Simulation summary

HfNiCuIn (F-43m) by PET-OMat-S (machine-learned potential) → bulk modulus 133 GPa